First-principles data

BCZr2 (space group Cmcm), constrained to the Zr2BN lattice | r²SCAN | average DOS within approximately ±0.2 eV of the Fermi level 0.328 states/eV per atom | G_Hill 157.2 GPa | Young's modulus E in the Hill approximation 387.1 GPa | Poisson's ratio (Hill) 0.231 | isotropic aggregate VP 8.246 km/s | speed of sound (shear waves, polycrystal) 4.875 km/s